DFT results

Compound, Case, Functional, Remark, Ground-state intrinsic atomic orbital (IAO) charge on the aluminum atom [e]
amorphous Al₂O₃ on an amorphous InGaZnO₄ substrate, Al atom (bonded to 3 O at 1.78 to 1.79 Å and 2 F at 1.88 to 1.92 Å; bonded to the added F; 3.6 Å into the amorphous Al2O3 from the interface) at an O vacancy with added 2 F (charge 0; 2.3 Å into the amorphous Al2O3 from the interface) in a stack, HSE06, one small model of the interface, 1.38